Simulation summary

Formula & Case & Functional & Remark & Result \\
\hline
bare AlN(10-10) & F atom (bonded to Al of the surface; the higher in binding energy of 2 such) of reacted MoF6 (split into F4Mo (on Al and N) and 2 × F (on Al)), coverage 1.08 per nm² & PBEsol ΔSCF on r2SCAN+rVV10 geometries & its lab check passed, but had no case like this; other products may be lower & F 1s binding energy (referenced to the vacuum level of the adsorbate-free surface, calibrated to one measured line) 689.24 eV \\
amorphous ternary oxide containing gallium and zinc in a mole ratio of 1 to 2 & nearest metal to an H on metal at an O vacancy holding two H (charge 0) & r2SCAN ΔSCF & not checked against measurements; a learned potential made the glass; some sites include a lasting rearrangement of the glass & Zn 2p core-level binding energy shift relative to the Zn average in the defect-free film (maximum over 7 sites where the atom is Zn) 0.65 eV; 1-standard-deviation spread of the Zn 2p XPS chemical shift over the 7 sites at which that atom is zinc 0.39 eV \\